surface-bound CH3CH(CH3)NCHCH3 on aluminum-terminated θ-CuAl2(001) by detailed balance with unit sticking on r²SCAN+rVV10//rev-vdW-DF2 (remark: the same calculation in rev-vdW-DF2 missed its lab check on binding energies) → log10 of the desorption rate constant in s⁻¹ at 200 °C -5.9, log10 of the desorption rate constant in s⁻¹ at 300 °C -1.6, log10 of the desorption rate constant in s⁻¹ at 400 °C 1.4